{"formula": "YInCu₂O₄", "sg": "No. 166", "case": "1:1 superlattice", "xc": "DFT-PBEsol", "remark": "doubtful", "average high-frequency dielectric constant": 5.383, "orientationally averaged refractive index in the long-wavelength limit": 2.320}